At the hybrid DFT (HSE06) level, ordered GeSe0.5Te0.5(11-20) surface (R3m) (6.1 Å film) shows a calculated band gap Eg of 1.12 eV.
At the DFT (PBEsol) level, AuGaS2 (Cc) shows a bulk elastic modulus of 31 GPa.
According to hybrid DFT (HSE06), a neutral Ta vacancy in TaNbW4Mo2 (P-4m2) (32-atom cell, from the pure elements) (remark: doubtful: it includes the strain energy of another functional's geometry) has an E_form of 5.19 eV.
At the DFT (r2SCAN) level, Li7Mn5O12 (P2/m) shows a DOS near EF (about ±0.4 eV) of 0.036 states/eV per atom, a spin polarization near the Fermi level of 51.04 % and a largest local magnetic moment (spin contribution) of 3.432 μ_B.
At the hybrid DFT (HSE06) level, a neutral Ga antisite on the Zr site in Zr4ZnGa (I422) (24-atom cell) shows a DOS near EF (about ±0.4 eV) of 0.742 states/eV per atom.
According to DFT (PBEsol), PdFe5Pt (Cm) has a DOS near EF (about ±0.4 eV) of 0.903 states/eV per atom, a spin polarization near the Fermi level of -43.27 % and a largest local magnetic moment (spin contribution) of 2.712 μ_B.
At the hybrid DFT (HSE06) level, Cs2NbSeCl5(100) surface (I4mm) (14.6 Å film) shows an ionisation energy of 6.95 eV.
According to DFT (PBEsol), a Si substitutional on Ge in Sc3ZnAl3Ge2 (P31m) (1 in 6) has a DOS near EF (about ±0.4 eV) of 0.470 states/eV per atom.